Computed values

SrAlF5 (P21/c), O-for-F substitution, reduced coordinates (0.37, 0.01, 0.78), position 4e
functional: r²SCAN with HSE06 band edges
unpaired-spin count for q = +1: 2
unpaired-spin count for q = 0: 1
unpaired-spin count for q = -1: 0.00

MgGe2O5(001) (P-1), terminated by half a plane of GeO2, with O beneath
functional: r²SCAN
surface energy σ: 1.41 J m-2

ordered Ba0.25Sr0.75O(100) (Pm-3m), BaSrO2-terminated, with Sr2O2 beneath, from the bulk band edges
functional: r²SCAN
electron affinity χ: -0.16 eV

β-Ga2O3 (C2/m), Ge on Ga's site next to In on Ga's site
functional: HSE06
pairing energy (positive if bound) for Fermi level at the host's own trapped hole's level: 0.03 eV
pairing energy (positive if bound) for Fermi level in the middle of the gap: 0.03 eV
pairing energy (positive if bound) for Fermi level at the conduction band minimum: 0.03 eV
pairing energy (positive if bound) for neutral pair from neutral constituents: 0.03 eV

ZnO0.933S0.067 (P63mc), random-alloy phase
functional: r²SCAN
average Zn–O nearest-neighbor distance: 1.98 Å
average Zn–S nearest-neighbor distance: 2.25 Å

LiNbO2 (P63/mmc), Li vacancy, in the growth that favours it most
functional: r²SCAN with HSE06 band edges
defect formation enthalpy with the Fermi energy at midgap: -0.57 eV

ZnRhF5(110) (C2/c), Zn-terminated, with F beneath, from the bulk band edges
functional: r²SCAN
electron affinity χ: 6.39 eV

Nb9MoO25(001) (C2), terminated by half a plane of O, with half a plane of O and Mo beneath
functional: r²SCAN+U
work function φ: 7.07 eV

KCuZrSe3 (Cmcm), antisite K on the Cu sublattice, at the chemical potential limit most favorable to the defect
functional: r²SCAN with HSE06 band edges
defect formation enthalpy with the Fermi energy at midgap: 3.14 eV

ZnAs2 (P43212), Te on As's site, site 8b at 0.0 0.98 0.87
functional: r²SCAN with HSE06 band edges
remark: further charges may be stable
unpaired-spin count for q = +1: 0.00
unpaired-spin count for q = 0: 1

Tb3WO6(BO3) (P63), missing O atom, growth environment most conducive to this defect, lattice site 6c (0.2, 0.73, 0.67)
functional: r²SCAN with HSE06 band edges
remark: further charges may be stable
defect formation enthalpy with the Fermi energy at midgap: -0.71 eV

InSbS2 (R-3m)
functional: r²SCAN+rVV10
volume: 24.6 Å³ per atom

Cu2ZnIn2S5 (Cm), Al-for-Zn substitution
functional: HSE06
trap level E_t − E_v (+1/0): 1.14 eV
donor ionization energy (+1/0): 0.02 eV

MgTi3N4(010) (Cmmm), Ti2N2-terminated, with MgTiN2 beneath
functional: r²SCAN
work function φ: 2.90 eV

theta-Al2O3 (C2/m), vacancy-Si pair (v_Al–Si_Al)
functional: PBE0
remark: the host may rearrange around Si_Al–v_Al(+2); the host may rearrange around v_Al(+1)
pairing energy (positive if bound) for (Si_Al–v_Al) (q = +2) formed from Si_Al (q = +1) + v_Al (q = +1): -0.93 eV

YVO4 (I41/amd), Cl-for-O substitution
functional: r²SCAN with HSE06 band edges
remark: further charges may be stable
unpaired-spin count for q = +1: 0.00
unpaired-spin count for q = 0: 1

CdGeAsP (I212121), O-for-As substitution
functional: r²SCAN with HSE06 band edges
zero-phonon line energy E_ZPL for capture of a hole by the defect with charge 0: 0.81 eV
reorganisation energy λ for hole capture by a centre of charge 0: 0.26 eV
mean phonon energy of the q → q + 1 hole-capture transition with q = 0: 18 meV
lower limit of the Huang-Rhys parameter for hole capture at q = 0: 14.4
classical activation barrier to radiationless hole capture at a centre of charge 0: 0.28 eV
emission peak energy for radiative hole capture in charge state 0: 0.55 eV

Rh2Al5 (P63/mmc), (10-10) surface, ending in 2 Al over Al and, on the other side, ending in Al over 2 Rh
functional: r²SCAN
average surface energy: 1.63 J m-2
mean tensile surface stress τ (in-plane average): 2.1 N/m

Al4SnO7 (Pmn21), (100) surface, ending in AlO over O, from the bulk band edges
functional: HSE06
electron affinity χ: 2.32 eV

K2ThSeS2 (C2/m), missing Se atom, at the chemical potential limit most favorable to the defect
functional: r²SCAN+rVV10 with HSE06 band edges
remark: further charges may be stable
formation energy (charge +2, Fermi level at VBM): -3.29 eV
formation energy (charge +1, Fermi level at VBM): -1.40 eV
formation energy (charge 0, Fermi level at VBM): 1.61 eV

alpha-PbO (P4/nmm), Cl on O's site, in the growth that favours it most
functional: r²SCAN+rVV10 with HSE06 band edges
remark: further charges may be stable
formation energy (charge +1, Fermi level at VBM): 0.61 eV
formation energy (charge -1, Fermi level at VBM): 4.61 eV

Mn3Co20B6 (Fm-3m), (100) surface, ending in half a plane of Mn over B
functional: r²SCAN
mean tensile surface stress (τ_11 + τ_22)/2: 1.4 N/m

MgMoTeO6 (P21212), F on O's site, site 4c at 0.22 0.67 0.11
functional: r²SCAN+rVV10 with HSE06 band edges
trap level E_t − E_v (+1/0): 3.27 eV
donor ionization energy (+1/0): 0.92 eV
acceptor ionization energy (0/-1): 3.49 eV
trap depth E_c − E_t (0/-1): 0.70 eV

VP2Se6 (R3)
functional: r²SCAN+rVV10
layer height h from lowest to highest nucleus: 3.31 Å
layer strain upon isolation from the bulk: 0.0 %
interlayer spacing in the crystal: 6.54 Å
d_min (interlayer, atom to atom): 3.79 Å

SnB4S7(210) (Pmn21), S-terminated, with BS and S beneath, from the bulk band edges
functional: r²SCAN
E_vac − E_VBM: 5.87 eV

orthorhombic SrGe2(101), Ge-terminated, with 3 Ge beneath, from the bulk band edges
functional: HSE06
electron affinity χ: 3.22 eV

Ca3SnS4(110) (P4/mmm), Ca3SnS4-terminated, with Ca3SnS4 beneath, from the bulk band edges
functional: HSE06
electron affinity χ: 2.60 eV

antarcticite (CaCl2·6H2O), (10-10) surface, H-terminated, with ClH2 beneath, from the bulk band edges
functional: r²SCAN+rVV10
electron affinity χ: 1.60 eV

LiCrP2O7(100) (P21), O-terminated, with O beneath
functional: r²SCAN+U
position of filled surface states above the valence band edge: 0.38 eV
E_CBM − E_SS (lowest unoccupied surface state): 0.93 eV
mean tensile surface stress (τ_11 + τ_22)/2: -0.3 N/m

Sr2Bi3 (Pnna), (010) surface, ending in half a plane of SrBi over Bi
functional: r²SCAN+rVV10
out-of-plane displacement of outer strontium atoms (positive away from the slab centre): -0.28 Å
out-of-plane displacement of outer bismuth atoms (positive away from the slab centre): -0.08 Å

SrIrIn6(001) (Pmma), terminated by 2 In, with In beneath and, on the other side, In-terminated, with Sr beneath
functional: r²SCAN
average surface energy: 0.78 J m-2
mean tensile surface stress τ (in-plane average): 0.8 N/m

ferroelectric LiTaO3, W-for-Li substitution
functional: HSE06
zero-phonon line energy E_ZPL for capture of a hole by the defect with charge +4: 3.01 eV
reorganisation energy λ for hole capture by a centre of charge +4: 1.24 eV
mean phonon energy of the q → q + 1 hole-capture transition with q = +4: 76 meV
lower limit of the Huang-Rhys parameter for hole capture at q = +4: 16.2
classical activation barrier to radiationless hole capture at a centre of charge +4: 0.63 eV
emission peak energy for radiative hole capture in charge state +4: 1.77 eV